{"compound": "amorphous Ti0.8Sc0.2O1.9 on 4H-SiC", "method": "r2SCAN meta-GGA", "remark": "a learned potential made the glass", "gate insulator density ρ_ins [g cm⁻³]": 3.449, "high-frequency dielectric constant of the insulator": 4.668}
{"compound": "Ga3MnTi4", "space_group": "Pmm2", "method": "r2SCAN with spin–orbit coupling", "orbital moment μ_L of Mn for spins parallel to the a axis [μB]": 0.005, "orbital magnetic moment of manganese with spins along the b axis [μB]": 0.006}
{"compound": "orthorhombic TaBiO4", "system": "W substitutional on Ta (WTa)", "method": "r2SCAN with HSE06 band edges", "remark": "further charges may be stable", "luminescence band width at room temperature for capture of a hole by the defect with charge 0 [eV]": 0.65}
{"compound": "GdTi6Sn4", "space_group": "R-3m", "method": "r2SCAN meta-GGA", "Gd-site μ_spin magnitude (incl. SOC) [μB]": 7.12, "Ti-site μ_spin magnitude (incl. SOC) [μB]": 0.90, "total spin moment M_spin with spin–orbit coupling (SOC) [μB per formula unit]": 0.52}
{"compound": "sulvanite VCu3S4", "system": "on the r2SCAN structure", "method": "G₀W₀@r2SCAN", "computed smallest direct gap [eV]": 2.25}
{"compound": "In2Ti2Mg", "space_group": "P4/mbm", "method": "r2SCAN with spin–orbit coupling", "m_orb(Ti) for M ∥ c [μB]": -0.030, "orbital moment μ_L of Ti for spins parallel to the a axis [μB]": -0.043}
{"compound": "Cu3VTeS3", "space_group": "R3m", "method": "HSE06 with spin–orbit coupling", "σ_a/τ (undoped, 900 K) [×10¹⁸ per Ω m s]": 0.00074, "intrinsic c-axis conductivity normalised by the relaxation time τ at 900 K [×10¹⁸ per Ω m s]": 0.00078}
{"compound": "Fe6IrGe", "space_group": "R-3m", "method": "r2SCAN meta-GGA", "EFG tensor eigenvalue V_zz for Ir [×10²¹ V/m²]": -3.09, "Ir quadrupolar asymmetry parameter η_Q": 0.00, "magnitude of the Ir quadrupole coupling constant [MHz]": 60.9, "highest Ir NQR frequency [MHz]": 30.4}
{"compound": "Pt2Pd3Ni4", "space_group": "C2/m", "method": "r2SCAN with spin–orbit coupling", "magnetocrystalline anisotropy energy per unit volume [MJ/m³]": 0.75, "magnetocrystalline anisotropy (MCA) [meV per magnetic atom]": 0.14, "anisotropy field [T]": 3.5, "κ (magnetic hardness)": 1.78}
{"compound": "GaInZnSe3S", "space_group": "P1", "method": "r2SCAN+rVV10", "root mean square displacement (RMSD) of Zn along the crystallographic a axis at 298 K [Å]": 0.114, "rms vibrational amplitude of Zn in the b direction at 298 K [Å]": 0.115, "root-mean-square displacement of zinc along the c axis at 298 K [Å]": 0.115, "root mean square displacement (RMSD) of In along the crystallographic a axis at 298 K [Å]": 0.106, "rms vibrational amplitude of In in the b direction at 298 K [Å]": 0.105, "root-mean-square displacement of indium along the c axis at 298 K [Å]": 0.109}
{"compound": "U2AgLi6N6", "space_group": "P-31c", "method": "r2SCAN meta-GGA", "EFG tensor eigenvalue V_zz for Li [×10²¹ V/m²]": 0.068, "Li quadrupolar asymmetry parameter η_Q": 0.85, "magnitude of the Li quadrupole coupling constant [MHz]": 0.066, "highest Li NQR frequency [MHz]": 0.037, "EFG tensor eigenvalue V_zz for Ag [×10²¹ V/m²]": 4.68, "Ag quadrupolar asymmetry parameter η_Q": 0.01}
{"compound": "GaInZnO4", "space_group": "R3m", "system": "Br substitutional on O (BrO), site 3a at 0 0 0.36, in the growth that favours it most", "method": "r2SCAN with HSE06 band edges", "remark": "further charges may be stable", "formation energy with the Fermi level at midgap [eV]": 0.31}